| Crystal | Symmetry | System | Functional | Remark | Result |
|---|---|---|---|---|---|
| amorphous Al2O3 with a surface fluorine density of 7.2 nm⁻² | - | surface F atom (bonded to Al; 0.3 Å above the adsorbate-free surface's top heavy atom) beside intact adsorbed aniline, 0.90 nm⁻² coverage | r2SCAN on r2SCAN+rVV10 geometries | one small patch, and a learned potential made the glass; the surface is metastable, as it has a lower form; a bond of the surface opens | ground-state QTAIM charge of F -0.86 e; q_Bader(F) with the core hole (hole charge included) 0.00 e |
| (101) face of alpha-cristobalite (SiO2) bearing 4.9 silicon-bonded CH3 groups per square nanometer | - | F atom (in FXe; bonded to Xe) of reacted XeF2 (split into CH3FXe (with CH3 from the slab, with no bond to the surface) and F (on Si)), 0.61 nm⁻² coverage | r2SCAN on r2SCAN+rVV10 geometries | other products may be lower | ground-state QTAIM charge of F -0.71 e; q_Bader(F) with the core hole (hole charge included) 0.00 e; extra electrons in the adsorbate's Bader volumes with the core hole relative to the ground state (overestimate of charge transfer) 0.36 |
| amorphous HfO2 with a surface fluorine density of 6.7 nm⁻² | - | surface F atom (bonded to 2 Hf; 1.6 Å below the surface's top heavy atom; one of 7 alike) | r2SCAN on r2SCAN+rVV10 geometries | one small patch, and a learned potential made the glass; the surface is metastable, as it has a lower form | ground-state QTAIM charge of F -0.74 e; q_Bader(F) with the core hole (hole charge included) 0.00 e; highest minus lowest initial-state F 1s core-level shift (CLS) among like atoms 1.05 eV |
| clean Co(0001) | - | F atom (bonded to Mo; F-Mo 1.83 Å; one of 2 alike) of intact adsorbed MoF6, 1.19 nm⁻² coverage | r2SCAN on r2SCAN+rVV10 geometries | at best metastable, as a reacted form is lower; a charge-transfer final state, so the main line may lie higher | q_Bader(F) with the core hole (hole charge included) 0.03 e; extra electrons in the adsorbate's Bader volumes with the core hole relative to the ground state (overestimate of charge transfer) 0.87 |
| titanium nitride | #225 | F substituting for N at the unstable stacking fault for 1/2[1-10] slip on (110) | r2SCAN | - | fluorine Bader net charge at the nearest site to the fault plane -0.88 e; dNN(F), site closest to fault plane 2.145 Å; Bader charge on F in the bulk-like region far from the fault -0.90 e; nearest-neighbor distance of F far from the fault 2.304 Å; relaxation volume Ω_rel in the bulk-like region distant from the fault 4.3 Å3 |
| tantalum nitride | #187 | fluorine trapped by the tantalum vacancy, F coordinated by 2 Ta and 4 N | r2SCAN | - | net Bader charge of fluorine -0.71 e; F Bader volume 8.6 Å3 |
| silver | #225 | interstitial fluorine diffusion, highest-energy TS for 3D migration, F neighbors: 4 Ag | r2SCAN | - | net Bader charge of fluorine -0.74 e; F Bader volume 9.9 Å3 |
| hydrogen-passivated Si(111) surface with one H per outermost Si atom | - | F atom (bonded to Si of the surface; accepting an H bond from F) of reacted XeF2 (split into Xe (with no bond to the surface), F (on Si) and HF (with H from the slab, with no bond to the surface)), 0.87 nm⁻² coverage | r2SCAN on r2SCAN+rVV10 geometries | other products may be lower | ground-state QTAIM charge of F -0.87 e; q_Bader(F) with the core hole (hole charge included) -0.08 e; extra electrons in the adsorbate's Bader volumes with the core hole relative to the ground state (overestimate of charge transfer) 0.17 |